Computed values

MACE-MPA-0 (machine-learned potential) run on tantalum arsenide (TaAs) (Fm-3m) finished: volume per atom = 17.9 A^3/atom
PET-MAD-S 1.6+D3(BJ) (machine-learned potential) run on AlB2N2P (Cm), -1.5% uniaxial strain along [001] finished: volume per atom = 12.9 A^3/atom
PET-OMat-S (machine-learned potential) run on Ba4Ti3O10 (Cmce), at 9 GPa finished: volume per atom = 13.4 A^3/atom
DFT-LDA run on B20 RuGe (P2_13) finished: volume per atom = 13.8 A^3/atom